Calculated properties

Q: What does GW (G₀W₀@r²SCAN) give for La2Ti2SiO9 (C2/m, monoclinic)?
A: The calculated band gap is 4.74 eV.